GGA-PBE run on Sr3AlN3 in P6_3/m, No. 176 finished: formation enthalpy = -0.78 eV per atom
GGA-PBE run on Ni2Si in Fmmm finished: N(E) within ~0.4 eV of E_F = 0.472 states/eV per atom
MACE-MPA-0 (machine-learned potential) run on TaNbFe4Al2 in R-3m, No. 166, (11-20) slab, 10.4 Å thick finished: surface energy γ = 2.15 J/m²
HSE run on MnZnO3 in R32 finished: largest on-site spin moment = 2.572 μ_B
PBE+D3(BJ) run on β-GaSe in P63/mmc, sheet, 3 layers finished: mean distance to the closest neighbouring atom = 2.461 angstrom, height difference Δz between the highest and lowest atoms = 20.77 angstrom, average layer-to-layer distance = 7.979 angstrom
DFT-LDA run on ZrVSe2Te2 in Pm, sheet, 2 layers finished: net magnetic moment μ = 0.18 μB/atom
GGA-PBE run on wurtzite boron nitride, (11-20) slab, 6.4 Å thick (remark: doubtful: it includes the strain energy of another functional's geometry) finished: surface energy γ = 2.24 J/m²
GGA-PBE run on Ni3Te2 in P2_1/m, No. 11, (010) slab, 11.5 Å thick finished: E_vac − E_F = 4.63 eV
HSEsol run on 4H-germanium in P6_3/mmc, No. 194, (0001) slab, slab thickness 20.0 Å, H-passivated finished: valence band maximum below the vacuum level = 4.59 eV
GGA-PBE run on BaPbS2 in R-3m, No. 166, (11-20) slab, 8.7 Å thick finished: electron affinity (EA) = 1.97 eV
GGA-PBEsol run on Mg2CdZnTe4 in Pm, neutral Te vacancy (next to 1 Cd, 1 Mg and 2 Zn), 32-atom cell, from the pure elements finished: formation energy = 2.94 eV
GGA-PBE run on SrAl4 in I4/mmm, No. 139, substitutional Zr on the Sr site (ZrSr), 1-in-5 replacement finished: N(E) within ~0.4 eV of E_F = 0.438 states/eV per atom
GGA-PBEsol run on Y2O3 in R-3c, (0001) surface, 10.1 Å film finished: electron affinity (EA) = 0.46 eV; vs observed: Y2O3 (Ia-3): electron affinity = 1.84 eV
RPBE+D3 run on LaBN2 in P-1, No. 2 finished: theoretical maximum bandgap in the neighbourhood of the Fermi energy = 2.216 eV, theoretical HOMO-LUMO gap = 2.216 eV
vdW-DF-cx run on AuScSSe in P3m1, No. 156, nanosheet, number of layers: 1 (remark: doubtful) finished: electron affinity (EA) = 4.56 eV
GGA-PBEsol run on ZrTi4N5 in R-3m, No. 166, substitutional B on the N site (BN) (site 1 of 3), 1-in-20 replacement finished: N(E) within ~0.4 eV of E_F = 0.373 states/eV per atom